DFT results

## Ir2YSi2 (space group I4/mmm), Sn_Si, 1 in every 10 substituted
r²SCAN results
density of states within about 0.4 eV of the Fermi energy: 0.296 states/eV per atom

## AgPb, (110) film, about 13 Å thick, with Hg for the outermost Ag
r²SCAN results
density of states within about 0.2 eV of the Fermi energy: 0.486 states/eV per atom